With r²SCAN+rVV10, we obtain for a free-standing (011) film of 8 cation layers cut from polar orthorhombic (Pca21) Hf0.5Zr0.5O2 (polar axis c, Hf and Zr in alternate planes, at +1.5% biaxial strain, bare) (remark: not checked against measurements; it may have no barrier to the lower form; only metastable) an average Bader charge on the cations of cation plane 7, counting from the surface with positive polarization charge of 2.66 e and an average Bader charge on the cations of cation plane 8, counting from the surface with positive polarization charge of 2.61 e.